Compound & Symmetry & Theory & Volume [Å³ per atom] \\
\hline
GeCSe4 & C2/m & PBEsol & 26.4 \\